tetragonal ordered Mg0.25Cd0.75Te [I-42m], +1.5% biaxial strain in the (110) plane, other dimensions held
functional: PBEsol+D3(BJ)
computed min. direct gap: 0.937 eV

trigonal MnTiSb2 (manganese titanium antimonide) [P-3m1]
functional: HSE12
bulk modulus B: 68 GPa

MgHgTe2 [Pmn21]
functional: vdW-DF2
remark: doubtful: it includes the strain energy of another functional's geometry
ΔH_f: -0.44 eV/atom

trigonal ordered Cs0.5K0.5GeSb [P3m1]
functional: LAK
cell volume per atom: 36.1 Å^3/atom